First-principles data

An O atom (of a hydroxyl; neighbours Ga at 1.97 Å (which has 4 O), In at 2.14 Å (5 O), Zn at 2.47 Å (4 O); H at 0.981 Å; 0.98 Å from the defect) at interstitial H (charge +1; as a hydroxyl; nearest metals Ga at 2.4 Å, In at 2.7 Å, Zn at 2.9 Å, In at 2.9 Å and Zn at 3.2 Å) in a-InGaZnO4 (low density, 4.75 g/cc) was studied in HSE06 on r²SCAN geometries (remark: such values missed their lab check; a learned potential made the glass; the sign means little, as η is near 1), where its quadrupole coupling C_Q of ¹⁷O equals 6.61 MHz and its field-gradient asymmetry η equals 0.78.